DFT results

1. AgTi2N in R-3m: r2SCAN colour CIELAB (L*) 75, colour CIELAB (a*) -1, colour CIELAB (b*) 0.00, colour CIELAB (C*) 1
2. PtCuTe4 in P2/m: r2SCAN+rVV10 colour CIELAB (L*) 79, colour CIELAB (a*) -2, colour CIELAB (b*) 3, colour CIELAB (C*) 4
3. La2Ni3PtSi4 in P-4m2: r2SCAN colour CIELAB (L*) 73, colour CIELAB (a*) -3, colour CIELAB (b*) 4, colour CIELAB (C*) 4
4. PtCoP in F-43m: r2SCAN colour CIELAB (L*) 79, colour CIELAB (a*) 0.00, colour CIELAB (b*) 3, colour CIELAB (C*) 3